Calculated properties

* heavily antimony-doped AlN (P63mc, 2.78% of the nitrogen replaced, 1.3×10²¹ dopant atoms/cm³), neutral dopants arranged periodically, fixed undoped r2SCAN cell, without spin-orbit interaction: HSE06 on r2SCAN geometries (remark: not checked against measurements) calculated mean energy of the second-lowest Sb p level in the gap (above the valence band edge) 2.13 eV, calculated bottom of the second-lowest Sb p level in the gap (above the valence band edge) 2.07 eV, calculated top of the second-lowest Sb p level in the gap (above the valence band edge) 2.24 eV, filling of the second-lowest Sb p level in the gap 100 %, share on Sb of the second-lowest Sb p level in the gap 51 %
* a-HfO2 terminated by OH at an areal density of 6.7 nm⁻², band of the bend of OH bonded to two Hf (mixed with the rock of CH3 bonded to Si; the lower in wavenumber of 2 such; 2 modes per cell) at the reacting site after the step O-H* + SiMe3(NMe2) → O-SiMe3* + HNMe2, cell area 1.2 nm²: r2SCAN+rVV10 (remark: such values missed their lab check in r2SCAN+rVV10; one small patch, and a learned potential made the glass; the product may have lower forms) harmonic wavenumber (intensity-weighted mean) 769 cm-1, harmonic wavenumber with D in place of H 592 cm-1
* Ti at an Ru site in a-Ru50Zr50, mean value over the sites sampled: RPBE on r2SCAN geometries (remark: not checked against measurements; a learned potential made the glass; sites were chosen for an easy hop of the host's atom) barrier to hop into a neighbouring Ru vacancy 1.33 eV
* CuAu-I ordered As2GaIn [P-4m2], Te replacing As adjacent to C replacing As (TeAs–CAs), In and Ga in alternate (001) planes (the real alloy is mostly random), charge 0, Cs symmetry, atom: the defect's C, with 2 Ga and 2 In as neighbours: DFT (r2SCAN) on-site force constant (stiffest axis, with all other atoms held) 13.6 eV/Å², on-site force constant (middle axis, with all other atoms held) 12.3 eV/Å², on-site force constant (softest axis, with all other atoms held) 11.3 eV/Å²